Simulation summary

r²SCAN predicts that MgLaNi2P2 (space group P-3m1) (remark: without LO-TO splitting) has a maximum zone-center phonon frequency (no LO-TO splitting) of 311 cm^-1.
HSE06 gives Sr2CuS3 (space group Immm) an average volume per atom of 23.6 Å³ per atom.
r²SCAN predicts that cubic VNb6In (space group Pm-3, no. 200) has an average volume per atom of 17.9 Å³ per atom.
r2SCAN+SOC predicts that tetragonal MgIr4Zn2Ga (space group P4/mmm, no. 123) has an average volume per atom of 13.8 Å³ per atom.
PBEsol predicts that tetragonal Mn2GeSe4 (space group I-42m, no. 121) has a conduction-band effective mass of 0.80 m_0.
PBEsol+SOC gives triclinic RhO2F6 (space group P-1, no. 2) (at 8 GPa) a magnetic moment of 0.17 Bohr magnetons per atom.
r²SCAN predicts that c-zirconium(IV) nitride (+0.5% biaxial strain in the (110) plane) has a strain energy per atom of 0.620 meV per atom and a mean in-plane stress σ∥ (positive = tensile) of 1.740 GPa.
TPSS predicts that K2CuIrH6 (space group P-3m1) has a formation energy of -0.23 eV/atom.
SevenNet-l3i5 (machine-learned potential) gives InPO4 (space group Cmmm) (remark: without LO-TO splitting) a maximum zone-center phonon frequency (no LO-TO splitting) of 797 cm^-1.
PET-OMat-S (machine-learned potential) gives tetragonal BaAgGa6 (space group P4/mmm, no. 123) an average volume per atom of 22.0 Å³ per atom.
r²SCAN predicts that orthorhombic MgPt2Ni (space group Cmmm, no. 65) (+6.75% shear strain between [010] and [100]) has a mean nearest-neighbor separation of 2.610 Å, a shortest Mg–X distance (X in the first shell) of 2.610 Å and a longest center-to-vertex distance in the Mg coordination polyhedron of 2.821 Å.
LDA predicts that rhombohedral CsRbSn2O3 (space group R-3m, no. 166) has an average volume per atom of 23.4 Å³ per atom.
rVV10 predicts that monoclinic ZrTiTe4 (space group P2/m, no. 10) (-3% uniaxial strain along [001], other dimensions held) has a lowest zone-center optical phonon frequency (negative if imaginary) of 75.83 cm^-1.
HSE06 predicts that tetragonal zinc indium selenide (space group P-42m, no. 111) (+2% biaxial strain in the (001) plane) (remark: without LO-TO splitting) has a maximum zone-center phonon frequency (no LO-TO splitting) of 207 cm^-1.
mBEEF gives monoclinic AsP3Te6 (space group Cm, no. 8) a calculated E_gap of 0.23 eV.
SCAN predicts that monoclinic Ag2SrI4 (space group C2/m, no. 12) has a calculated direct gap Eg,dir of 2.846 eV.